Computed values

## amorphous SiO₂ with a methylated surface, used as a model of SiOCH, having 2.8 Si-CH₃ and 1.4 OH per square nanometer, reaction [C4H11O3Si]* + Ru(tmm)(CO)3 → [C4H11O3Si]Ru(tmm)(CO)2* + CO (Ru(tmm)(CO)3 = tricarbonyl(trimethylenemethane)ruthenium) at a full inhibitor layer of butyltrihydroxysilane (bound by Si(nBu)(OH)3 → SiC4H11O3* + H*; 2.8 per nm²), in-plane cell area 1.45 nm², pressure of the gas 10 Pa
transition-state theory on r2SCAN+rVV10 results
remark: not checked against measurements; an unconfirmed saddle; one patch of a glass that a learned potential made; the slab may have a lower form; with estimated vibrations
Arrhenius activation energy of the reaction from the adsorbed state (250 °C): 1.89 eV
log10 of the prefactor of the reaction from the adsorbed state in s⁻¹ (250 °C): 13.1
log10 of the rate constant of the reaction from the adsorbed state in s⁻¹ (250 °C): -5.1
log10 of the reverse rate constant in s⁻¹ (250 °C): 8.3
log10 of the reaction probability per collision (250 °C): -17.8

## clean Mo(110), reaction InMe3 → InMe2* + Me* (InMe3 = trimethylindium) at a full inhibitor layer of butanethiol (bound by BuSH → C4H9S* + ½ H2; 5.9 per nm²), in-plane cell area 1.54 nm², pressure of the gas 10 Pa
transition-state theory on optB88-vdW//r2SCAN+rVV10 results
remark: not checked against measurements; a higher saddle may lie on the way; from a constrained structure, not a true saddle; the inhibitors move aside, over an unknown barrier; with estimated vibrations
Arrhenius activation energy of the reaction from the adsorbed state (250 °C): 2.40 eV
log10 of the rate constant of the reaction from the adsorbed state in s⁻¹ (250 °C): -12.4
log10 of the reverse rate constant in s⁻¹ (250 °C): 9.2
log10 of the forward rate per site in s⁻¹, ignoring the reverse reaction (250 °C): -20.3

## amorphous Si₃N₄ with 4.3×10¹⁴ cm⁻² NH₂ and 4.3×10¹⁴ cm⁻² NH, reaction [C5H7O2]* + Ru(C6H6)(chd) → [C5H7O2]Ru(C6H6)* + chd (Ru(C6H6)(chd) = (benzene)(1,3-cyclohexadiene)ruthenium) at a full inhibitor layer of acetylacetone (enol) (bound by Hacac + NH2* → C5H7O2* + NH3; 3.4 per nm²), less one molecule per cell,, in-plane cell area 1.16 nm², pressure of the gas 10 Pa
transition-state theory on rev-vdW-DF2//r2SCAN+rVV10 results
remark: not checked against measurements; from a constrained structure, not a true saddle; its edge-sharing tetrahedra may be unusually reactive; one patch of a glass that a learned potential made; the slab has a lower form; the true top may be higher; with estimated vibrations
Arrhenius activation energy of the reaction from the adsorbed state (250 °C): 2.54 eV
log10 of the rate constant of the reaction from the adsorbed state in s⁻¹ (250 °C): -11.2
log10 of the reaction probability per collision (250 °C): -24.9

## clean TiN(100), reaction Ru(tmm)(CO)3 → Ru(tmm)(CO)2* + CO* (Ru(tmm)(CO)3 = tricarbonyl(trimethylenemethane)ruthenium) at a full inhibitor layer of pyridine (bound by pyridine → C5H4N* + ½ H2; 4.5 per nm²), in-plane cell area 1.78 nm², pressure of the gas 10 Pa
transition-state theory on optB88-vdW//r2SCAN+rVV10 results
remark: not checked against measurements; an unconfirmed saddle; its electronic state is in doubt; the top may be a constrained point on the way into the layer; with estimated vibrations
Arrhenius activation energy of the reaction from the adsorbed state (250 °C): 1.64 eV
log10 of the rate constant of the reaction from the adsorbed state in s⁻¹ (250 °C): -4.5
log10 of the reverse rate constant in s⁻¹ (250 °C): 7.8
log10 of the forward rate per site in s⁻¹, ignoring the reverse reaction (250 °C): -13.8

## clean Ru(0001), reaction Ru(EtCp)2 → C14H17Ru* + H* (by C-H scission; Ru(EtCp)2 = bis(ethylcyclopentadienyl)ruthenium) at a full inhibitor layer of (dimethylamino)trimethylsilane (bound by SiMe3(NMe2) → SiC5H14N* + ½ H2; 1.9 per nm²), in-plane cell area 1.57 nm², pressure of the gas 10 Pa
transition-state theory on r2SCAN+rVV10 results
remark: not checked against measurements; from a constrained structure, not a true saddle; the inhibitors move aside, over an unknown barrier; the top may be a constrained point on the way into the layer; with estimated vibrations
Arrhenius activation energy of the reaction from the adsorbed state (250 °C): 0.44 eV
log10 of the prefactor of the reaction from the adsorbed state in s⁻¹ (250 °C): 12.1
log10 of the rate constant of the reaction from the adsorbed state in s⁻¹ (250 °C): 7.8
log10 of the reverse rate constant in s⁻¹ (250 °C): 6.7
log10 of the reaction probability per collision (250 °C): -5.4

## a-Al₂O₃ slab with 7.2 surface OH per nm², reaction O-H* + MoOF4 → O-MoOF3* + HF at a full inhibitor layer of acetylacetone (enol) (bound by Hacac + OH* → C5H7O2* + H2O; 3.6 per nm²), less one molecule per cell,, in-plane cell area 1.11 nm², pressure of the gas 10 Pa
transition-state theory on r2SCAN+rVV10 results
remark: not checked against measurements; from a constrained structure, not a true saddle; one patch of a glass that a learned potential made; the slab has a lower form; the top may be a constrained point on the way into the layer; with estimated vibrations
Arrhenius activation energy of the reaction from the adsorbed state (400 °C): 0.77 eV
log10 of the prefactor of the reaction from the adsorbed state in s⁻¹ (400 °C): 13.2
log10 of the rate constant of the reaction from the adsorbed state in s⁻¹ (400 °C): 7.5
log10 of the reverse rate constant in s⁻¹ (400 °C): 5.1
log10 of the reaction probability per collision (400 °C): -1.5

## clean Cu(111), reaction [C5H3N]H* + RuO4 → [C5H3N]ORuO2(OH)* at a full inhibitor layer of pyridine (bound by pyridine → C5H4N* + ½ H2; 4.7 per nm²), in-plane cell area 1.48 nm², pressure of the gas 10 Pa
transition-state theory on rev-vdW-DF2//r2SCAN+rVV10 results
remark: not checked against measurements; with estimated vibrations
Arrhenius activation energy of the reaction from the adsorbed state (250 °C): 1.06 eV
log10 of the rate constant of the reaction from the adsorbed state in s⁻¹ (250 °C): 3.0
log10 of the reverse rate constant in s⁻¹ (250 °C): 0.2
log10 of the reaction probability per collision (250 °C): 0.0

## amorphous HfO2 with 6.7 OH per nm², reaction [C5H7O2]* + HfCl4 → Cl* + [C5H7O2]HfCl3* at a full inhibitor layer of acetylacetone (enol) (bound by Hacac + OH* → C5H7O2* + H2O; 3.3 per nm²), 1.19 nm² cell, gas at 10 Pa
transition-state theory on r2SCAN+rVV10 results
remark: not checked against measurements; from a constrained structure, not a true saddle; one patch of a glass that a learned potential made; the top may be a constrained point on the way into the layer; with estimated vibrations
Arrhenius activation energy of the reaction from the adsorbed state (250 °C): 0.12 eV
log10 of the prefactor of the reaction from the adsorbed state in s⁻¹ (250 °C): 13.5
log10 of the rate constant of the reaction from the adsorbed state in s⁻¹ (250 °C): 12.3
log10 of the forward rate per site in s⁻¹, ignoring the reverse reaction (250 °C): 2.5

## clean W(110), reaction HfI4 → HfI3* + I* at a full inhibitor layer of acetic acid (bound by AcOH → C2H3O2* + ½ H2; 7.4 per nm²), in-plane cell area 1.48 nm², pressure of the gas 10 Pa
transition-state theory on optB88-vdW//r2SCAN+rVV10 results
remark: not checked against measurements; from a constrained structure, not a true saddle; with estimated vibrations
Arrhenius activation energy of the reaction from the adsorbed state (250 °C): 4.48 eV
log10 of the rate constant of the reaction from the adsorbed state in s⁻¹ (250 °C): -31.1
log10 of the reaction probability per collision (250 °C): -43.8

## amorphous MoO3 with 4.1 OH per nm² (a model of molybdenum's native oxide), reaction Si(nPr)(OMe)3 → Si(nPr)(OMe)2* + OMe* (Si(nPr)(OMe)3 = trimethoxy(propyl)silane), 1.46 nm² cell, gas at 10 Pa
transition-state theory on HSE06-D3(BJ)//r2SCAN+rVV10 results
remark: r2SCAN+rVV10 missed its lab check on sticking probabilities; from a constrained structure, not a true saddle; one patch of a glass that a learned potential made; with estimated vibrations
Arrhenius activation energy of the reaction from the adsorbed state (250 °C): 0.97 eV
log10 of the rate constant of the reaction from the adsorbed state in s⁻¹ (250 °C): 2.5
log10 of the reverse rate constant in s⁻¹ (250 °C): 0.3
log10 of the forward rate per site in s⁻¹, ignoring the reverse reaction (250 °C): -3.3

## a-InGaZnO₄ slab with 6.9 surface OH per nm², reaction OH* + aniline → NHPh* + H2O, in-plane cell area 1.16 nm², pressure of the gas 10 Pa
transition-state theory on optB88-vdW//r2SCAN+rVV10 results
remark: r2SCAN+rVV10 missed its lab check on sticking probabilities; one patch of a glass that a learned potential made; the slab has a lower form
Arrhenius activation energy of the reaction from the adsorbed state (250 °C): 0.58 eV
log10 of the rate constant of the reaction from the adsorbed state in s⁻¹ (250 °C): 7.7
log10 of the reverse rate constant in s⁻¹ (250 °C): 11.9
log10 of the reaction probability per collision (250 °C): -4.0

## a-Ta₂O₅ slab with 4.7 surface OH per nm², reaction O-H* + Hf(NMe2)4 → O-Hf(NMe2)3* + HNMe2 (Hf(NMe2)4 = tetrakis(dimethylamido)hafnium) at a full inhibitor layer of bis(dimethylamino)dimethylsilane (bound by SiMe2(NMe2)2 + H* → SiC4H12N* + C2H7N; 3.1 per nm²), less one molecule per cell,, in-plane cell area 1.27 nm², pressure of the gas 10 Pa
transition-state theory on ωB97M-V//r2SCAN+rVV10 results
remark: not checked against measurements; from a constrained structure, not a true saddle; one patch of a glass that a learned potential made; the slab has a lower form; with estimated vibrations
Arrhenius activation energy of the reaction from the adsorbed state (250 °C): 0.31 eV
log10 of the rate constant of the reaction from the adsorbed state in s⁻¹ (250 °C): 5.4
log10 of the reverse rate constant in s⁻¹ (250 °C): 2.5
log10 of the reaction probability per collision (250 °C): -4.8

## pristine C54-TiSi₂(001), reaction Hf(NMe2)4 → C8H23HfN4* + H* (by C-H scission; Hf(NMe2)4 = tetrakis(dimethylamido)hafnium) at a full inhibitor layer of pyridine (bound by pyridine → C5H4N* + H*; 3.8 per nm²), less one molecule per cell,, in-plane cell area 1.57 nm², pressure of the gas 10 Pa
transition-state theory on optB88-vdW//r2SCAN+rVV10 results
remark: not checked against measurements; from a constrained structure, not a true saddle; its electronic state is in doubt; the slab has a lower form; with estimated vibrations
Arrhenius activation energy of the reaction from the adsorbed state (250 °C): 1.78 eV
log10 of the rate constant of the reaction from the adsorbed state in s⁻¹ (250 °C): -9.1
log10 of the reverse rate constant in s⁻¹ (250 °C): 1.8
log10 of the reaction probability per collision (250 °C): -18.0

## a-TiO₂ slab with 4.1 surface OH per nm², reaction MoO2(acac)2 → MoO2(acac)* + acac* (MoO2(acac)2 = bis(acetylacetonato)dioxomolybdenum), in-plane cell area 1.46 nm², pressure of the gas 10 Pa
transition-state theory on optB88-vdW//r2SCAN+rVV10 results
remark: r2SCAN+rVV10 missed its lab check on sticking probabilities; a higher saddle may lie on the way; a lower, reacted state exists; an unconfirmed saddle; an upper limit; one patch of a glass that a learned potential made
Arrhenius activation energy of the reaction from the adsorbed state (250 °C): 0.62 eV
log10 of the rate constant of the reaction from the adsorbed state in s⁻¹ (250 °C): 6.1
log10 of the reverse rate constant in s⁻¹ (250 °C): 4.5
log10 of the forward rate per site in s⁻¹, ignoring the reverse reaction (250 °C): 4.1